Crystal & Symmetry & Functional & Volume [Å³/atom] \\
\hline
MgCdAs$_{2}$O$_{7}$ & No. 5 & MACE-MPA-0 (machine-learned potential) & 13.5 \\